Simulation summary

[DFT-PBEsol] Ru (P6_3/mmc), solute element Mo at the (0001)-oriented free surface, unreconstructed, with the A step (close-packed, with a square microfacet), on the vicinal (01-19) surface with terraces 10.5 Å wide on average, between A and B steps in turn, one Mo per 8.1 Å of step (remark: not checked against measurements): energetic preference for the best step site over the best terrace site (positive for accumulation at steps) = 0.16 eV, change in step line energy upon Mo segregation from the terrace to the step edge = -19 meV/Å, log₁₀ of the step/terrace Boltzmann population ratio per site at 25 °C (lowest-energy site of each, dilute limit) = 2.6, log₁₀ of the step/terrace Boltzmann population ratio per site at 200 °C (lowest-energy site of each, dilute limit) = 1.7, log₁₀ of the step/terrace Boltzmann population ratio per site at 400 °C (lowest-energy site of each, dilute limit) = 1.2
[rev-vdW-DF2//r2SCAN+rVV10] fluorinated ZnO(10-10) in the wurtzite structure, 11.9×10¹⁴ F/cm², reaction Zn* + F* + Ga(NMe2)3(g) → Zn(NMe2)* + GaF(NMe2)2(g) at a top Zn atom (originally bonded to 4 F and 1 O), 1.34 nm² cell (remark: not checked against measurements; the surface is metastable, as it has a lower form): reaction energy for uptake of the ligand = -0.71 eV
[DD-RSH-CAM] As2Se3 (C2/m), interstitial W atom: nearest-neighbour W–Se distance, charge state +4 = 2.43 Å, nearest-neighbour W–Se distance, charge state +2 = 2.28 Å, nearest-neighbour W–Se distance, charge state +1 = 2.34 Å, nearest-neighbour W–Se distance, charge state 0 = 2.34 Å, nearest-neighbour W–Se distance, charge state -2 = 2.34 Å
[PBEsol on r2SCAN geometries] added Mg atom in a-Si:H (H content 10 at.%), mean over cells' lowest sites (remark: not checked against measurements; a learned potential made the glass): (0/2+) transition level above the valence band = 0.11 eV
[ωB97M-V/SMD//B3LYP-D4] the first intermediate in the aqueous cleavage of the Ge-Sn bond of GeF3-SnH3 (a cluster model of GeSn) by OH⁻, 3 further explicit waters, etchant at 1 mol/L, associative path; at this point: adduct: Ge-Sn WBO (bond to leaving group) = 0.87, IAO charge on the central Ge atom = 1.36 e, IAO charge on the leaving Sn = 0.54 e, bond order (Wiberg) of the new Ge–O linkage = 0.71
[r2SCAN+rVV10 with HSE06 band edges] AlSb, La on the Al site (remark: a charge may not be stable): maximum stable charge state = 1 e, lowest stable defect charge state = 0.00 e
[DD-r2SCAN] zinc-blende SiGe, interstitial B atom, an ordered alloy, net spin 1 μB at charge 0 and 0 μB at charge -1, in a metastable form at charge -1 (remark: one charge is never the lowest (negative U); a lower electronic state was found; such barriers missed their lab check, and real ones can be far lower): classical activation energy for electron capture at charge 0, from the CC diagram = 0.01 eV, Marcus electron-capture barrier, q = 0 = 0.01 eV
[transition-state theory on rev-vdW-DF2//r2SCAN+rVV10] amorphous TiO2 with 4.1×10¹⁴ OH/cm², reaction O-H* + TiCl4 → O-TiCl3* + HCl at a full inhibitor layer of aniline (bound by aniline + OH* → C6H6N* + H2O; 2.7 per nm²), less one molecule per cell,, 1.46 nm² cell, gas at 10 Pa (remark: not checked against measurements; one patch of a glass that a learned potential made; with estimated vibrations): log10 of the net rate per site in s⁻¹ at 150 °C, for this reaction in the absence of competing ones = 3.1, log10 of the net rate per site in s⁻¹ at 250 °C, for this reaction in the absence of competing ones = 4.2, log10 of the net rate per site in s⁻¹ at 350 °C, for this reaction in the absence of competing ones = 4.2
[a collision-limit estimate on CCSD(T)//PBE0-D3(BJ)] gas-phase reaction GeMe3F → GeMe3 + F (remark: not checked against measurements): log10 of the upper-bound first-order rate constant (s⁻¹) in the high-pressure limit at 200 °C = -44.5, log10 of the upper-bound first-order rate constant (s⁻¹) in the high-pressure limit at 300 °C = -33.7, log10 of the upper-bound first-order rate constant (s⁻¹) in the high-pressure limit at 400 °C = -26.2
[HSE06-D3(BJ)//r2SCAN+rVV10] H/Si(111) surface, H-covered everywhere but the reaction site, reaction SiH2Cl2(g) → SiHCl2* + H* (dissociative adsorption) at two neighbouring top atoms (bare Si and bare Si), 1.15 nm² cell (remark: r2SCAN+rVV10 missed its lab check on barriers): activation barrier from the adsorbed state = 0.13 eV, E_TS relative to separated reactants = -0.36 eV, backward reaction barrier = 2.40 eV, energetic span of the reaction path (largest rise from any state to a later one) = 0.13 eV
[r2SCAN ΔSCF on r2SCAN+rVV10 geometries] NH-terminated TiN(111) (1 ML of NH on the sites of the next N layer), surface N atom (bonded to H and 3 Ti, and to Ti of the adsorbate; 0.1 Å above the adsorbate-free surface's top heavy atom; one of 2 alike) beside the adsorbed product of the step N-H* + TiCl4 → N-TiCl3* + HCl, coverage 1.08 per nm² (remark: its lab check passed, but had no case like this; an idealized termination; the product may have lower forms): N 1s binding energy (referenced to the Fermi level, calibrated to one measured line) = 396.92 eV, nitrogen 1s core-electron binding energy shift (ΔCEBE) from the same level in the substrate = -0.30 eV, ΔBE_initial(N 1s) vs. substrate peak = -0.74 eV, N 1s core-level shift from the substrate line (final-state part only) = 0.44 eV
[a collision-limit estimate on PBE0-D3(BJ)] gas-phase reaction GaF3(OMe2) → GaF3 + Me2O (remark: not checked against measurements): log10 of the upper-bound first-order rate constant (s⁻¹) in the high-pressure limit at 200 °C = 4.5, log10 of the upper-bound first-order rate constant (s⁻¹) in the high-pressure limit at 300 °C = 6.7, log10 of the upper-bound first-order rate constant (s⁻¹) in the high-pressure limit at 400 °C = 8.3